DFT results

crystal, symmetry, functional, result
AgI, "F-43m, cubic", r²SCAN+rVV10, "max. k_t² 2.9 %; d33,max 20.7 pC/N; e33,max 0.26 C m⁻²; g33,max 320.8 mV m/N; hydrostatic piezoelectric coefficient dh 0.0 pC/N; max. piezoelectric shear coefficient d_shear 35.8 pC/N"
KBH4, R3m, r2SCAN, "max. k_t² 20.7 %; e33,max 0.34 C m⁻²; max. clamped-film piezoelectric constant e31,f 0.40 C m⁻²; highest thin-film figure of merit for energy harvesting (e31,f²/ε) 3.7 GPa; max. thickness-shear k² 35.1 %"
IrCaRbH6, "F-43m, cubic", r2SCAN, "max. k_t² 26.4 %; e33,max 1.35 C m⁻²; max. clamped-film piezoelectric constant e31,f 2.20 C m⁻²; highest thin-film figure of merit for energy harvesting (e31,f²/ε) 27.1 GPa; hydrostatic piezoelectric coefficient dh 0.0 pC/N; max. thickness-shear k² 70.0 %"
NaMoO6As, "Pca21, orthorhombic", r2SCAN, "max. k_t² 0.0 %; d33,max 0.5 pC/N; e33,max 0.03 C m⁻²; max. clamped-film piezoelectric constant e31,f 0.04 C m⁻²; g33,max 5.3 mV m/N; highest thin-film figure of merit for energy harvesting (e31,f²/ε) 0.0 GPa"
BaHSI, P63mc, r²SCAN+rVV10, "max. k_t² 0.6 %; d33,max 8.9 pC/N; e33,max 0.10 C m⁻²; g33,max 152.5 mV m/N; hydrostatic piezoelectric coefficient dh 4.7 pC/N; max. piezoelectric shear coefficient d_shear 12.7 pC/N"
KCN2H, Cm, r2SCAN, "max. k_t² 7.8 %; e33,max 0.35 C m⁻²"
KIO3, Pna21, r2SCAN, "max. k_t² 18.3 %; d33,max 21.4 pC/N; e33,max 0.91 C m⁻²; max. clamped-film piezoelectric constant e31,f 0.35 C m⁻²; g33,max 206.1 mV m/N; highest thin-film figure of merit for energy harvesting (e31,f²/ε) 1.5 GPa"
W4Rb2O13, "P1, triclinic", r2SCAN, "max. k_t² 0.9 %; d33,max 5.4 pC/N; e33,max 0.63 C m⁻²; max. clamped-film piezoelectric constant e31,f 0.64 C m⁻²; g33,max 18.9 mV m/N; highest thin-film figure of merit for energy harvesting (e31,f²/ε) 1.2 GPa"
NaK5O2Cl2, "Amm2, orthorhombic", r²SCAN+rVV10, "max. k_t² 2.0 %; d33,max 13.6 pC/N; e33,max 0.31 C m⁻²; max. clamped-film piezoelectric constant e31,f 0.40 C m⁻²; g33,max 128.4 mV m/N; highest thin-film figure of merit for energy harvesting (e31,f²/ε) 1.6 GPa"
Na3SeO4F, "P-43m, cubic", r2SCAN, "max. k_t² 14.7 %; d33,max 24.7 pC/N; e33,max 0.85 C m⁻²; g33,max 271.2 mV m/N; hydrostatic piezoelectric coefficient dh 0.0 pC/N; max. piezoelectric shear coefficient d_shear 42.8 pC/N"
Sr2BiVO6, Cmc21, r2SCAN, "max. k_t² 0.2 %; d33,max 0.7 pC/N; e33,max 0.21 C m⁻²; max. clamped-film piezoelectric constant e31,f 0.30 C m⁻²; g33,max 7.0 mV m/N; highest thin-film figure of merit for energy harvesting (e31,f²/ε) 0.8 GPa"
Ti2HoNaO6, "Pmc21, orthorhombic", r2SCAN, "max. k_t² 20.6 %; d33,max 26.5 pC/N; e33,max 4.85 C m⁻²; max. clamped-film piezoelectric constant e31,f 2.93 C m⁻²; g33,max 52.2 mV m/N; highest thin-film figure of merit for energy harvesting (e31,f²/ε) 16.9 GPa"
aluminogermanate sodalite Al3Na4Ge3O12I, -, r2SCAN, "max. k_t² 1.8 %; d33,max 4.8 pC/N; e33,max 0.30 C m⁻²; max. clamped-film piezoelectric constant e31,f 0.26 C m⁻²; g33,max 95.4 mV m/N; highest thin-film figure of merit for energy harvesting (e31,f²/ε) 1.4 GPa"
TiBeO3, "R3c, rhombohedral", r2SCAN, "max. k_t² 19.6 %; d33,max 28.9 pC/N; e33,max 8.41 C m⁻²; max. clamped-film piezoelectric constant e31,f 3.62 C m⁻²; g33,max 22.8 mV m/N; highest thin-film figure of merit for energy harvesting (e31,f²/ε) 9.3 GPa"
Li2HPO4, "Pmn21, orthorhombic", r2SCAN, "max. k_t² 37.9 %; d33,max 23.6 pC/N; e33,max 1.36 C m⁻²; max. clamped-film piezoelectric constant e31,f 0.64 C m⁻²; g33,max 313.0 mV m/N; highest thin-film figure of merit for energy harvesting (e31,f²/ε) 5.9 GPa"
Ac2Ge3O9, I23, r2SCAN, "max. k_t² 2.8 %; d33,max 6.3 pC/N; e33,max 0.86 C m⁻²; max. clamped-film piezoelectric constant e31,f 0.85 C m⁻²; g33,max 48.4 mV m/N; highest thin-film figure of merit for energy harvesting (e31,f²/ε) 5.8 GPa"
CsGeBrCl2, "P31, trigonal", r²SCAN+rVV10, "max. k_t² 12.0 %; d33,max 18.1 pC/N; e33,max 0.51 C m⁻²; max. clamped-film piezoelectric constant e31,f 0.14 C m⁻²; g33,max 182.5 mV m/N; highest thin-film figure of merit for energy harvesting (e31,f²/ε) 0.2 GPa"
ximengite (BiPO4), -, r2SCAN, "max. k_t² 9.2 %; d33,max 20.5 pC/N; e33,max 1.45 C m⁻²; max. clamped-film piezoelectric constant e31,f 1.93 C m⁻²; g33,max 82.2 mV m/N; highest thin-film figure of merit for energy harvesting (e31,f²/ε) 17.8 GPa"
Zr3GeO8, "I-42m, tetragonal", r2SCAN, "max. k_t² 6.1 %; d33,max 31.6 pC/N; e33,max 1.96 C m⁻²; max. clamped-film piezoelectric constant e31,f 3.98 C m⁻²; g33,max 104.1 mV m/N; highest thin-film figure of merit for energy harvesting (e31,f²/ε) 56.5 GPa"
Zn2BaCl6, "P2, monoclinic", r²SCAN+rVV10, "max. k_t² 0.7 %; d33,max 4.7 pC/N; e33,max 0.12 C m⁻²; g33,max 89.6 mV m/N; hydrostatic piezoelectric coefficient dh 0.5 pC/N; max. piezoelectric shear coefficient d_shear 9.5 pC/N"
Cd(OH)F, Pmn21, r2SCAN, "max. k_t² 1.0 %; d33,max 5.2 pC/N; e33,max 0.27 C m⁻²; max. clamped-film piezoelectric constant e31,f 0.29 C m⁻²; g33,max 78.9 mV m/N; highest thin-film figure of merit for energy harvesting (e31,f²/ε) 1.3 GPa"
C2HN3, Cmc21, r2SCAN, "max. k_t² 4.6 %; d33,max 2.4 pC/N; e33,max 1.54 C m⁻²; g33,max 31.0 mV m/N; hydrostatic piezoelectric coefficient dh 2.1 pC/N; max. piezoelectric shear coefficient d_shear 4.4 pC/N"
CuSm3GeS7, "P63, hexagonal", r2SCAN, "max. k_t² 11.4 %; d33,max 27.9 pC/N; e33,max 1.33 C m⁻²; max. clamped-film piezoelectric constant e31,f 1.20 C m⁻²; g33,max 140.4 mV m/N; highest thin-film figure of merit for energy harvesting (e31,f²/ε) 8.4 GPa"
CaCO3, "P6322, hexagonal", r2SCAN, "max. k_t² 0.0 %; d33,max 0.0 pC/N; e33,max 0.00 C m⁻²; g33,max 0 mV m/N; hydrostatic piezoelectric coefficient dh 0.0 pC/N; max. piezoelectric shear coefficient d_shear 5.2 pC/N"
Cs2PbF4, Aea2, r2SCAN, "max. k_t² 3.4 %; d33,max 27.9 pC/N; e33,max 0.36 C m⁻²; max. clamped-film piezoelectric constant e31,f 0.49 C m⁻²; g33,max 238.2 mV m/N; highest thin-film figure of merit for energy harvesting (e31,f²/ε) 2.3 GPa"
DyBO3, "P212121, orthorhombic", r2SCAN, "max. k_t² 0.4 %; d33,max 1.7 pC/N; e33,max 0.26 C m⁻²; max. clamped-film piezoelectric constant e31,f 0.39 C m⁻²; g33,max 19.0 mV m/N; highest thin-film figure of merit for energy harvesting (e31,f²/ε) 1.7 GPa"
VBiCa2O6, "Cmc21, orthorhombic", r2SCAN, "max. k_t² 0.0 %; d33,max 1.8 pC/N; e33,max 0.11 C m⁻²; max. clamped-film piezoelectric constant e31,f 0.49 C m⁻²; g33,max 12.4 mV m/N; highest thin-film figure of merit for energy harvesting (e31,f²/ε) 1.7 GPa"
CuLu3SiS7, "P63, hexagonal", r2SCAN, "max. k_t² 21.3 %; d33,max 48.7 pC/N; e33,max 1.58 C m⁻²; max. clamped-film piezoelectric constant e31,f 1.55 C m⁻²; g33,max 224.9 mV m/N; highest thin-film figure of merit for energy harvesting (e31,f²/ε) 14.3 GPa"
W4Li2O13, "C2, monoclinic", r2SCAN, "max. k_t² 12.4 %; d33,max 30.4 pC/N; e33,max 4.24 C m⁻²; max. clamped-film piezoelectric constant e31,f 2.36 C m⁻²; g33,max 37.1 mV m/N; highest thin-film figure of merit for energy harvesting (e31,f²/ε) 7.2 GPa"
Li2SiO3, Cmc21, r2SCAN, "max. k_t² 13.0 %; d33,max 10.1 pC/N; e33,max 1.23 C m⁻²; g33,max 128.2 mV m/N; hydrostatic piezoelectric coefficient dh 2.4 pC/N; max. piezoelectric shear coefficient d_shear 11.5 pC/N"
BaGeP2S6, "Pc, monoclinic", r²SCAN+rVV10, "max. k_t² 4.3 %; e33,max 0.44 C m⁻²; max. clamped-film piezoelectric constant e31,f 0.13 C m⁻²; highest thin-film figure of merit for energy harvesting (e31,f²/ε) 0.2 GPa; hydrostatic piezoelectric coefficient dh 8.6 pC/N; max. thickness-shear k² 2.8 %"
HgLi2OCl2, "Cmc21, orthorhombic", r²SCAN+rVV10, "max. k_t² 19.7 %; d33,max 23.0 pC/N; e33,max 0.95 C m⁻²; max. clamped-film piezoelectric constant e31,f 0.46 C m⁻²; g33,max 235.5 mV m/N; highest thin-film figure of merit for energy harvesting (e31,f²/ε) 2.4 GPa"